{"formula": "Y2NbVO8", "sg": "I-4", "xc": "PET-MAD-S 1.6 (machine-learned potential)", "Debye temperature from elastic constants [K]": 436.7}